First-principles data

formula & symmetry & system & functional & E_strained − E_unstrained [meV/atom] & mean in-plane stress (negative in compression) [GPa] \\
\hline
Ga4AlPAs4 & R3m & -2.25% biaxial strain in the (0001) plane & r2SCAN & 13.15 & -4.363 \\
ordered Mg₀.₅Zn₀.₅Te & Pmc2₁ & under biaxial strain of -1.2% in the (100) plane & CHGNet 0.3.0 (machine-learned potential) & 1.202 & -0.485 \\
Ruddlesden-Popper barium orthostannate & I4/mmm & under biaxial strain of -0.8% in the (001) plane & rev-vdW-DF2 & 1.519 & -1.667 \\
zinc-blende ZnSe & F-43m & +1% biaxial strain in the (110) plane & TM & 1.365 & 1.267 \\